transition-state theory on optB88-vdW//r2SCAN+rVV10 run on clean (110) surface of tungsten, HfCl4 adsorbed on a full inhibitor layer of pinacolborane (bound by HBpin → BC6H12O2* + ½ H2; 2.7 per nm²), 1.48 nm² cell (remark: not checked against measurements; it binds more strongly between the inhibitors; rates may be too high at low temperature; with estimated vibrations) finished: lg(k_des/s⁻¹), molecular desorption, T = 150 °C = 10.9, lg(k_des/s⁻¹), molecular desorption, T = 250 °C = 12.0, lg(k_des/s⁻¹), molecular desorption, T = 350 °C = 12.7
r2SCAN+rVV10 run on TiN(111) with a full layer of O in the places of the next N, and H on one O in three, carrying the product of O-H* + MoOCl₄ → O-MoOCl₃* + HCl, reaction MoOCl3* + H2 → MoHCl3(OH)*, 0.93 nm² cell (remark: other bonds change too; the precursor's own reaction is doubtful) finished: H–O separation at the saddle point for the bond that forms = 1.23 angstrom, Mo–H separation at the saddle point for the bond that forms = 1.85 angstrom, transition-state distance of the cleaved H-H bond = 1.05 angstrom, lower bound on the imaginary frequency of the transition state = 1293 cm-1
transition-state theory on r2SCAN+rVV10 run on a-HfO₂ with a surface OH coverage of 6.7 per nm², trimethylgallium adsorbed on a full inhibitor layer of (dimethylamino)trimethylsilane (bound by SiMe3(NMe2) + H* → SiC3H9* + C2H7N; 2.5 per nm²), 1.19 nm² cell, gas at 10 Pa (remark: not checked against measurements; one patch of a glass that a learned potential made; with estimated vibrations) finished: log10 θ_mol,eq (fractional, non-reactive) at 250 °C = -8.8
transition-state theory on r2SCAN+rVV10 run on clean (110) surface of copper, reaction Ru(EtCp)2 → Ru(EtCp)* + EtCp* (Ru(EtCp)2 = bis(ethylcyclopentadienyl)ruthenium), 1.08 nm² cell, gas at 10 Pa (remark: this method missed its lab check on sticking probabilities; crowded by its periodic images; the saddle covers only part of the step; with estimated vibrations) finished: log10 of the forward prefactor in s⁻¹ at 250 °C, with the adsorbed state as the initial state = 12.4, log10 of the rate constant from the adsorbed state in s⁻¹ at 250 °C = 3.1
ωB97M-V//r2SCAN+rVV10 run on a-SiO₂ with a surface OH coverage of 4.1 per nm², bis(ethylcyclopentadienyl)ruthenium adsorbed on a full inhibitor layer of (dimethylamino)dimethyl(octyl)silane (bound by SiMe2(nOct)(NMe2) + H* → SiC10H23* + C2H7N; 2.8 per nm²), less one molecule per cell,, 1.45 nm² cell (remark: not checked against measurements; a better pose may have been missed; one patch of a glass that a learned potential made; the reference layer relaxed to a lower form; the slab has a lower form) finished: molecular ΔE_ads (negative for binding) = -0.98 eV
transition-state theory on r2SCAN+rVV10 run on bare Si₀.₅Ge₀.₅(100) slab whose surface dimers are buckled with p(2×2) periodicity, reaction SiCl4 → SiCl3* + Cl*, 1.22 nm² cell, gas at 10 Pa (remark: this method missed its lab check on sticking probabilities; a lower path may exist; one random arrangement of the alloy; the saddle covers only part of the step) finished: Arrhenius activation energy for reaction from the adsorbed state (250 °C) = 0.42 eV, log10 of the forward prefactor in s⁻¹ at 250 °C, with the adsorbed state as the initial state = 12.1
transition-state theory on r2SCAN+rVV10 run on amorphous Si3N4 with 4.3 NH2 and 4.3 NH per nm², reaction [C9H21NO3Si]H* + Hf(NMe2)4 → [C9H21NO3Si]Hf(NMe2)3* + HNMe2 (Hf(NMe2)4 = tetrakis(dimethylamido)hafnium) at a full inhibitor layer of (3-aminopropyl)triethoxysilane (bound by APTES → SiC9H22NO3* + H*; 1.7 per nm²), less one molecule per cell,, 1.16 nm² cell, gas at 10 Pa (remark: not checked against measurements; its edge-sharing tetrahedra may be unusually reactive; one patch of a glass that a learned potential made; the slab has a lower form; with estimated vibrations) finished: log10 of the forward prefactor in s⁻¹ at 250 °C, with the adsorbed state as the initial state = 13.1, log10 of the rate constant from the adsorbed state in s⁻¹ at 250 °C = -2.3
transition-state theory on rev-vdW-DF2//r2SCAN+rVV10 run on clean (111) surface of rhodium, reaction Hf(NMe2)4 → C8H23HfN4* + H* (by C-H scission; Hf(NMe2)4 = tetrakis(dimethylamido)hafnium) at a full inhibitor layer of aniline (bound by aniline → C6H6N* + ½ H2; 3.0 per nm²), 0.99 nm² cell, gas at 10 Pa (remark: not checked against measurements; its electronic state is in doubt; r2SCAN+rVV10's magnetism here may be an artefact; with estimated vibrations) finished: log10 of the rate constant from the adsorbed state in s⁻¹ at 250 °C = -0.7
transition-state theory on rev-vdW-DF2//r2SCAN+rVV10 run on clean (0001) surface of ruthenium, bis(ethylcyclopentadienyl)ruthenium adsorbed on a full inhibitor layer of octylphosphonic acid (bound by OctPO3H2 → PC8H18O3* + ½ H2; 5.7 per nm²), less one molecule per cell,, 1.57 nm² cell (remark: not checked against measurements; the reference layer relaxed to a lower form; with estimated vibrations) finished: lg(k_des/s⁻¹), molecular desorption, T = 150 °C = 12.3
transition-state theory on optB88-vdW//r2SCAN+rVV10 (no better than guessing on published processes) run on bare C54-TiSi2(001) versus amorphous SiO2 with 4.1 OH per nm², initial uptake of bis(ethylbenzene)molybdenum with no inhibitor, precursor at 10 Pa (remark: r2SCAN+rVV10 missed its lab check on sticking probabilities; first steps on ideal surfaces, not a film's selectivity; one patch of a glass that a learned potential made; the limits are for a further step that takes 1 s or no time; the slab has a lower form; this approach missed its lab check on selectivity; uptake on SiO2 is rough; uptake on TiSi2(001) may be too high) finished: lower bound on log₁₀(r_TiSi₂(001)/r_SiO₂) at 150 °C = 0.0, lower bound on log₁₀(r_TiSi₂(001)/r_SiO₂) at 250 °C = 2.0, lower bound on log₁₀(r_TiSi₂(001)/r_SiO₂) at 350 °C = 2.6, log10 of the TiSi₂(001)/SiO₂ uptake rate ratio, upper limit, at 150 °C = 3.2, log10 of the TiSi₂(001)/SiO₂ uptake rate ratio, upper limit, at 250 °C = 6.3, log10 of the TiSi₂(001)/SiO₂ uptake rate ratio, upper limit, at 350 °C = 8.4
transition-state theory on rev-vdW-DF2//r2SCAN+rVV10 run on hydroxylated (0001) surface of hexagonal La₂O₃ with 10.0 OH groups per nm², reaction Ru(tmm)(CO)3 → RuC7H6O3* (in which the surface's O-H bond parts; Ru(tmm)(CO)3 = tricarbonyl(trimethylenemethane)ruthenium) at a full inhibitor layer of butanethiol (bound by BuSH + OH* → C4H9S* + H2O; 5.8 per nm²), less one molecule per cell,, 1.20 nm² cell, gas at 10 Pa (remark: not checked against measurements; a higher saddle may lie on the way; an unconfirmed saddle; other bonds change too; the slab has a lower form; the surface has many forms, and lower ones may exist; with estimated vibrations) finished: log10 of the reverse rate constant in s⁻¹ at 250 °C = 11.1
transition-state theory on r2SCAN+rVV10 run on wurtzite CoO(0001) with 5.7 bridging OH per nm² (a model of native cobalt oxide), reaction O-H* + Ru(PhEt)(Et-chd) → O-Ru(PhEt)(Et-chd·H)* (Ru(PhEt)(Et-chd) = (1-ethyl-1,4-cyclohexadiene)(ethylbenzene)ruthenium), 1.40 nm² cell, gas at 10 Pa (remark: this method missed its lab check on sticking probabilities; a lower path may exist; crowded by its periodic images; with estimated vibrations) finished: log10 of the forward prefactor in s⁻¹ at 250 °C, with the adsorbed state as the initial state = 13.7, log10 of the rate constant from the adsorbed state in s⁻¹ at 250 °C = -0.5